DFT results

trigonal NbWS2Te2 (space group P3m1) | PBE+D3(BJ) | unit-cell parameter a: 3.393 angstrom | unit-cell parameter c: 12.90 angstrom | density ρ: 7.697 g/cm3 | average distance from each atom to its closest neighbor: 2.547 angstrom | shortest Nb nearest-neighbour distance: 2.442 angstrom | largest Nb–ligand distance in the first coordination shell: 2.442 angstrom
corundum-type rhodium sesquioxide, biaxially strained by +1.5% in the (10-10) plane, cell otherwise fixed | DFT-PBE | computed Eg^dir: 0.818 eV; vs experiment: unstrained Rh2O3 (III, Pbca): band gap 1.2 eV
hexagonal Ba2Ag2PBi (space group P-6m2) | PBE+D3 (remark: without LO-TO splitting) | top zone-centre optical mode: 159 1/cm
monoclinic Mg5Cd2O7 (space group C2/m) | DFT-PBEsol | average distance from the Cd site to its 6 nearest neighbors: 2.271 angstrom
wurtzite aluminum nitride | DFT-r2SCAN | lowest q = 0 optical phonon frequency ν_opt (minus sign if imaginary): 249.5 1/cm | ⟨ε∞⟩: 4.201 | directionally averaged long-wavelength refractive index: 2.050 | ne − no: 0.046; vs experiment: electronic permittivity 4.6, refractive index 2.15 (infrared)
trigonal Ni3ZnNb2O9 (space group P3c1) | PBE+U | unit-cell parameter a: 5.197 angstrom | unit-cell parameter c: 14.25 angstrom
tetragonal hafnium dioxide | DFT-PBE (remark: doubtful) | orientationally averaged effective hole mass (harmonic average): 1.197 m_0
orthorhombic zirconium titanate (ZrTiO4) (space group Cmmm), -1% equibiaxial strain in (001) | DFT-PBE | largest Ti–ligand distance in the first coordination shell: 2.012 angstrom | strain perpendicular to the (001) plane: 0.684 %
rhombohedral GeSnBr2I2 (space group R3m), under uniaxial strain of -1.2% in the [1-100] direction | DFT-PBE | computed Eg^dir: 1.807 eV
tetragonal RuIn3 (space group P42/mnm) | HSE06@PBE | computed energy gap: 0.63 eV
rhombohedral Ge7S3Se4 (space group R3m), R3m configuration, 14% heteroatomic pairs | DFT-PBEsol | computed Eg^dir: 0.294 eV
WS2, sheet, +2% uniaxial strain in its plane, at right angles to a shortest lattice vector, other dimensions held | MACE-MPA-0+D3(BJ) (machine-learned potential) (remark: without LO-TO splitting) | top zone-centre optical mode: 423 1/cm
HfNbO4 (space group P-4m2) | PBE+rVV10L | formation energy: -2.94 eV/atom
orthorhombic TiSO5 (space group Pnma), -0.8% equibiaxial strain in (100) | PET-OMAD-S (machine-learned potential) | strain energy: 0.927 meV/atom | average of the two in-plane principal stresses (tension taken as positive): -1.372 GPa
β-quartz germanium oxide | DFT-PBEsol (remark: doubtful) | orientationally averaged effective hole mass (harmonic average): 3.485 m_0
trigonal InBN2 (space group P3m1) | WC | orientationally averaged effective hole mass (harmonic average): 0.372 m_0